Calculated properties

PBE0-D3(BJ)//ωB97X-D3(BJ) gives the gas-phase dissociative ionization e⁻ + SnCl4(PMe3) → SnCl3(PMe3) + Cl⁺ + 2 e⁻ (remark: not checked against measurements) a thermochemical threshold energy at 0 K of 16.27 eV.
B2GP-PLYP-D3(BJ)//ωB97X-D3(BJ) gives the loss of O⁻ from YOBr on gas-phase electron attachment to leave neutral YBr (remark: not checked against measurements) a thermochemical threshold energy at 0 K of 5.31 eV.
ωB97M-V//ωB97X-D3(BJ) predicts that the gas-phase ion-pair formation e⁻ + GaH(OMe)2 → GaH(OMe)⁺ + OCH3⁻ + e⁻ (remark: not checked against measurements) has a thermochemical threshold energy at 0 K of 9.40 eV.
ωB97M-V//ωB97X-D3(BJ) predicts that the gas-phase dissociative electron attachment e⁻ + triaz → CH3CHNNNCH(CH3)2⁻ + CH3 (parent molecule: the neutral radical of the 1,3-diisopropyltriazenido ligand) (remark: not checked against measurements) has a thermochemical threshold energy at 0 K of 1.02 eV.
r2SCAN-D4//ωB97X-D3(BJ) gives the gas-phase dissociative electron attachment e⁻ + SiF3(OPh) → SiF3 + OPh⁻ (remark: not checked against measurements) a thermochemical threshold energy at 0 K of 2.11 eV.
CCSD(T)//ωB97X-D3(BJ) predicts that the gas-phase dissociative electron attachment e⁻ + Si(O)HBr → SiHBr + O⁻ (remark: not checked against measurements) has a thermochemical threshold energy at 0 K of 4.59 eV.
PBE0-D3(BJ)//ωB97X-D3(BJ) predicts that the gas-phase dissociative ionization e⁻ + Si(nPr)F2 → SiF2⁺ + nPr + 2 e⁻ (remark: not checked against measurements) has a thermochemical threshold energy at 0 K of 12.38 eV.
PBE0-D3(BJ)//ωB97X-D3(BJ) predicts that the gas-phase dissociative ionization e⁻ + GePhCl3 → GeCl3⁺ + Ph + 2 e⁻ (remark: not checked against measurements) has a thermochemical threshold energy at 0 K of 12.14 eV.
ωB97M-V//ωB97X-D3(BJ) predicts that the loss of O⁻ from SeO$_{2}$(OH) on gas-phase electron attachment to leave neutral SeO(OH) (remark: not checked against measurements) has a thermochemical threshold energy at 0 K of 0.96 eV.
r2SCAN-D4//ωB97X-D3(BJ) predicts that the gas-phase dissociative ionization e⁻ + Ge(OH)3 → Ge(OH)2⁺ + OH + 2 e⁻ (remark: not checked against measurements) has a thermochemical threshold energy at 0 K of 11.69 eV.
ωB97M-V//ωB97X-D3(BJ) gives the gas-phase dissociative ionization e⁻ + phenol → C6H5O⁺ (SMILES Oc1[c]cccc1) + H + 2 e⁻ a thermochemical threshold energy at 0 K of 13.24 eV.
r2SCAN-D4//ωB97X-D3(BJ) predicts that the gas-phase dissociative ionization e⁻ + Al(SH)3 → Al(SH)2 + SH⁺ + 2 e⁻ (remark: not checked against measurements) has a thermochemical threshold energy at 0 K of 14.19 eV.
r2SCAN-D4//ωB97X-D3(BJ) gives the gas-phase dissociative electron attachment e⁻ + IrCp(CO)(NCMe) → Ir(CO)(NCMe)⁻ + Cp (NCMe: acetonitrile) (remark: not checked against measurements; a ground state's spin is unsure) a thermochemical threshold energy at 0 K of 2.30 eV.
PBE0-D3(BJ)//ωB97X-D3(BJ) gives the gas-phase ion-pair formation e⁻ + GaBr3(py) → GaBr3⁻ + pyridine⁺ + e⁻ (py: pyridine) (remark: not checked against measurements) a thermochemical threshold energy at 0 K of 8.30 eV.
ωB97M-V//ωB97X-D3(BJ) predicts that electron-impact cracking of Nb(O)H gas to NbH⁺ + O + 2e⁻ (remark: not checked against measurements; unsure, as CCSD(T) disagrees) has a thermochemical threshold energy at 0 K of 14.41 eV.
B2GP-PLYP-D3(BJ)//ωB97X-D3(BJ) gives the gas-phase dissociative ionization e⁻ + IrI(CO)2 → Ir(CO)2 + I⁺ + 2 e⁻ (remark: not checked against measurements; includes a large, rough spin-orbit shift) a thermochemical threshold energy at 0 K of 13.22 eV.
B2GP-PLYP-D3(BJ)//ωB97X-D3(BJ) gives the gas-phase ion-pair formation e⁻ + Zr(OH) → Zr⁺ + OH⁻ + e⁻ (remark: not checked against measurements; spin-contaminated; an atom's spin-orbit lowering may be too small) a thermochemical threshold energy at 0 K of 9.95 eV.
ωB97M-V//ωB97X-D3(BJ) gives the loss of F⁻ from RuF(CO)$_{4}$ on gas-phase electron attachment to leave neutral Ru(CO)$_{4}$ (remark: not checked against measurements) a thermochemical threshold energy at 0 K of 0.25 eV.
B2GP-PLYP-D3(BJ)//ωB97X-D3(BJ) gives the loss of Cl⁻ from GeH$_{2}$Cl on gas-phase electron attachment to leave neutral GeH$_{2}$ (remark: not checked against measurements) a thermochemical threshold energy at 0 K of -0.48 eV.
PBE0-D3(BJ)//ωB97X-D3(BJ) gives the gas-phase dissociative ionization e⁻ + SiF3O → SiOF2⁺ + F + 2 e⁻ (remark: not checked against measurements) a thermochemical threshold energy at 0 K of 15.68 eV.
PBE0-D3(BJ)//ωB97X-D3(BJ) gives dissociative ionization of gaseous Ge(SH)$_{3}$ to Ge(SH)$_{2}$⁺ + SH + 2e⁻ by electron impact (remark: not checked against measurements) a thermochemical threshold energy at 0 K of 10.31 eV.
CCSD(T)//ωB97X-D3(BJ) predicts that the gas-phase dissociative ionization e⁻ + MoO2(NMe2) → MoO(NMe2)⁺ + O + 2 e⁻ (remark: not checked against measurements; some of this molecule's thresholds have a large triples correction) has a thermochemical threshold energy at 0 K of 13.99 eV.
B2GP-PLYP-D3(BJ)//ωB97X-D3(BJ) gives the gas-phase dissociative electron attachment e⁻ + SiPhCl2 → SiCl2⁻ + Ph (remark: not checked against measurements) a thermochemical threshold energy at 0 K of 1.41 eV.
ωB97M-V//ωB97X-D3(BJ) predicts that the dissociative attachment process e + MnI(CO)₄ → I + Mn(CO)₄⁻ in the gas phase (remark: not checked against measurements; far from the other functionals; the double hybrid and the other functionals disagree) has a thermochemical threshold energy at 0 K of 0.91 eV.
PBE0-D3(BJ)//ωB97X-D3(BJ) predicts that the gas-phase dissociative ionization e⁻ + ZrHCl → ZrH + Cl⁺ + 2 e⁻ (remark: not checked against measurements; a ground state's spin is unsure) has a thermochemical threshold energy at 0 K of 18.12 eV.
CCSD(T)//ωB97X-D3(BJ) gives the gas-phase electron-impact dissociative ionization GeCl$_{2}$(NH$_{3}$) + e⁻ → NH$_{3}$⁺ + GeCl$_{2}$ + 2e⁻ (remark: not checked against measurements) a thermochemical threshold energy at 0 K of 10.97 eV.
B2GP-PLYP-D3(BJ)//ωB97X-D3(BJ) predicts that dissociative ionization of gaseous Ir(SiH$_{3}$)(CO)$_{4}$ to Ir(SiH$_{3}$)(CO)$_{3}$⁺ + CO + 2e⁻ by electron impact (remark: not checked against measurements) has a thermochemical threshold energy at 0 K of 9.69 eV.
PBE0-D3(BJ)//ωB97X-D3(BJ) predicts that the gas-phase dissociative electron attachment e⁻ + c-C4F6 → C4F5 (SMILES F[C]1C(F)=C(F)C1(F)F) + F⁻ (parent molecule: hexafluorocyclobutene) (remark: not checked against measurements) has a thermochemical threshold energy at 0 K of 1.57 eV.
PBE0-D3(BJ)//ωB97X-D3(BJ) predicts that the gas-phase ion-pair dissociation e⁻ + TiClBr$_{2}$ → TiBr$_{2}$⁺ + Cl⁻ + e⁻ (remark: not checked against measurements) has a thermochemical threshold energy at 0 K of 8.86 eV.
CCSD(T)//ωB97X-D3(BJ) gives the gas-phase electron-impact dissociative ionization HfH$_{3}$(SH) + e⁻ → SH⁺ + HfH$_{3}$ + 2e⁻ (remark: not checked against measurements) a thermochemical threshold energy at 0 K of 14.68 eV.
r2SCAN-D4//ωB97X-D3(BJ) predicts that the loss of F⁻ from HfF$_{2}$(OH)$_{2}$ on gas-phase electron attachment to leave neutral HfF(OH)$_{2}$ (remark: not checked against measurements) has a thermochemical threshold energy at 0 K of 3.61 eV.
CCSD(T)//ωB97X-D3(BJ) predicts that the gas-phase dissociative ionization e⁻ + CH2C≡CH → CH2C + CH⁺ + 2 e⁻ (parent molecule: propargyl radical) (remark: not checked against measurements) has a thermochemical threshold energy at 0 K of 17.22 eV.